Computed values

tetragonal Ru2Si3 (P-4c2) (-4.5% uniaxial strain along [001]) was studied in GGA-PBEsol (remark: doubtful), where its strain energy equals 25.43 meV/atom.
Within GGA-PBEsol, Ga3AlP3Sb (P3m1, No. 156) (+3% biaxial strain in the (10-10) plane) is found to have a strain energy of 17.13 meV/atom and a mean in-plane stress (negative in compression) of 4.179 GPa.
Within GGA-PBE, marcasite-type FeSe2 (Pnnm, No. 58) (+3% uniaxial strain along [001]) (remark: doubtful) is found to have a strain energy of 8.804 meV/atom and a uniaxial stress (+ tensile, − compressive) of 5.689 GPa.
ZnIn2S4 (Fd-3m, No. 227) (+1.6% uniaxial strain along [111]) was studied in PET-OMAD-S (machine-learned potential), where its strain energy equals 1.825 meV/atom and its uniaxial stress (+ tensile, − compressive) equals 1.732 GPa.
LuAl3O6 (R3) (+1.6% uniaxial strain along [1-100]) was studied in GGA-PBE, where its strain energy equals 2.086 meV/atom and its uniaxial stress (+ tensile, − compressive) equals 4.143 GPa.
Ga3NPAs (P3m1, No. 156) (+2.4% biaxial strain in the (11-20) plane) was studied in PET-OMAD-S (machine-learned potential), where its strain energy equals 10.10 meV/atom and its mean in-plane stress (negative in compression) equals 3.555 GPa.
ScInGa2O6 (P-3m1, No. 164) (-3% biaxial strain in the (10-10) plane) was studied in GGA-PBEsol, where its strain energy equals 18.77 meV/atom and its mean in-plane stress (negative in compression) equals -8.784 GPa.
PtNiCu2 (C2/m, No. 12) (+1.5% biaxial strain in the (010) plane) was studied in PET-OMat-S (machine-learned potential), where its strain energy equals 5.306 meV/atom and its mean in-plane stress (negative in compression) equals 4.406 GPa.